At the vdW-DF-cx level, orthorhombic Al3MoTi2 [Cmmm, orthorhombic] (remark: doubtful: it includes the strain energy of another functional's geometry) shows a ΔE_f of -0.35 eV atom⁻¹.
At the r2SCAN+D3(BJ) level, triclinic Se2S [P1, triclinic] (remark: doubtful) shows a hole eff. mass (directional harmonic avg.) of 1.388 m₀.
At the PBEsol+DMFT level, tetragonal Cu3NbTi4 [P4/mmm, tetragonal] shows a long-time d-shell moment in the paramagnet (maximum over sites) of 0.638 Bohr magnetons, a largest instantaneous d-shell magnetic moment of 1.773 Bohr magnetons and a ratio of the quasiparticle effective mass to the band mass of 1.448.
At the SG4 level, trigonal Hg3Mg3Se4Te2 [P3m1, trigonal] (at 3 GPa) shows a V/N of 27.8 Å3/atom.
According to DFT (LDA), 1T-NbTe2 [P-3m1] has a density of states within about 0.2 eV of the Fermi energy of 0.684 states/eV per atom and an average Fermi velocity of 4.221 10⁵ m/s.
According to PET-OMat-S (machine-learned potential), rhombohedral Ni3IrY2 [R-3m, rhombohedral] has a c44 of 54.02 GPa, a polycrystalline Poisson's ratio ν (Hill average) of 0.319, a speed of sound (longitudinal, polycrystalline) of 4.662 km/s, a speed of sound (shear waves, polycrystal) of 2.404 km/s and a θ_D from the mean sound velocity of 318.0 K.
According to DFT-r2SCAN, tetragonal Sn2Ag5 [P4/mmm, tetragonal] (remark: doubtful: it relaxed to a cell whose proportions differ from the given one's by over 8%) has a V/N of 20.5 Å3/atom.
According to TM, rhombohedral Ga2Hf5C3 [R-3m, rhombohedral] (under biaxial strain of +1.6% in the (10-10) plane) has a density of states within about 0.2 eV of the Fermi energy of 0.260 states/eV per atom.